Computed values

formula & symmetry & theory & absorption cross section per unit volume of a small sphere in water from 400 to 700 nm [μm²/μm³] & absorption cross section per unit volume of a small sphere in water from 700 to 1350 nm [μm²/μm³] \\
\hline
As2 Pd4 Y1 & P42/mnm & r2SCAN & 23 & 5.8 \\
Y3Pd4Zn7 & C2/m & r2SCAN & 24 & 4.1 \\
P2 Sb2 Ti3 Zr1 & P3m1 & r2SCAN & 12 & 5.6 \\
Ag1 Ga2 Pd8 & C2/m & r2SCAN & 19 & 4.8 \\
Ga1 Mn1 Ru1 V1 & F-43m & r2SCAN & 9.9 & 3.7 \\
TaNiGe & P4/nmm & r2SCAN & 12 & 5.2 \\
Ge1 Ti2 Zn5 & Pbam & r2SCAN & 14 & 6.2 \\
La2Pt6P3 & I41/amd & r2SCAN & 15 & 6.7 \\
La2 Pd4 Sn3 Zn1 & P-4m2 & r2SCAN & 25 & 7.5 \\
Al12 Mg1 Y4 & Im-3m & r2SCAN & 11 & 3.3 \\
Al2 Mn1 Si1 & P63/mmc & r2SCAN & 6.9 & 6.0 \\
Ag2 Mg1 Zn10 & Fmmm & r2SCAN & 7.9 & 1.9 \\
Hf1 Mo5 Nb4 & P4/mmm & r2SCAN & 13 & 3.7 \\
Au1 Sb2 Sn2 & Pbam & r2SCAN+rVV10 & 8.3 & 2.5 \\
P2 Pd8 Zn3 & Cmmm & r2SCAN & 19 & 4.5 \\
Ca1 Rh1 Sr1 Zn1 & R3m & r2SCAN+rVV10 & 29 & 9.9 \\
Ba2 Cu1 Pd2 & C2/c & r2SCAN & 19 & 7.2 \\
Ni8 Sb1 Si2 & C2/m & r2SCAN & 19 & 5.6 \\
Au7 Cu1 Ga2 Sb2 & I4/mmm & r2SCAN & 16 & 1.9 \\
Sc3RuPt2 & P-3m1 & r2SCAN & 21 & 6.6 \\
La4SnSbSe2 & P2/m & r2SCAN+rVV10 & 14 & 7.4 \\
Co4 Ir1 Rh1 & Immm & r2SCAN & 9.5 & 3.1 \\
Fe1 Ni1 Ti2 & P4/mmm & r2SCAN & 11 & 6.4 \\
Cu1 Mg1 Pt2 Ti2 Zn2 & P-4m2 & r2SCAN & 15 & 2.7 \\
Cu1 Ni6 W1 & P4/mmm & r2SCAN & 9.8 & 2.4 \\
Ca1 Sn2 Zn2 & C2/m & r2SCAN & 8.9 & 2.2 \\
Mg1 N1 Y3 & R-3c & r2SCAN & 17 & 6.9 \\
B2 Nb2 Ru1 & P4/mbm & r2SCAN & 11 & 4.3 \\
YCu2In5 & Immm & r2SCAN & 9.7 & 3.0 \\
HfNi2Zn & P63/mmc & r2SCAN & 19 & 5.6 \\
Ta4C3 & R3m & r2SCAN & 13 & 3.9 \\
Ca1 La2 Mg6 & P6/mmm & r2SCAN & 22 & 5.2 \\